First-principles data

HgCd2Se3 in Cc, As on Se's site
functional: the study of a defect (r2SCAN+rVV10, along one configuration coordinate)
room-temperature width of the acceptor's emission band: 0.19 eV